Calculated properties

geikielite (MgTiO3) (space group #148) by optB86b-vdW => magnetic moment per atom 0.00 Bohr magnetons per atom
Ca2Rh3Si5 (space group C2/c) by r2SCAN => magnetic moment per atom 0.00 Bohr magnetons per atom
La3MoO6 (space group #148) by r2SCAN+U (remark: the magnetic order is undecided) => magnetic moment per atom 0.00 Bohr magnetons per atom
Tl2CdSnTe4 (space group I-42m) by r2SCAN => magnetic moment per atom 0.00 Bohr magnetons per atom
Al2GeTe (space group #122) by HSE06 => magnetic moment per atom 0.00 Bohr magnetons per atom
V2Ni (space group #136) by r2SCAN (remark: the magnetic order is undecided) => magnetic moment per atom 0.12 Bohr magnetons per atom
Ni2CrSe4 (space group Imma) by r2SCAN => magnetic moment per atom 0.34 Bohr magnetons per atom
ordered ScIn1.5Al0.5 (space group #65) by r2SCAN => magnetic moment per atom 0.00 Bohr magnetons per atom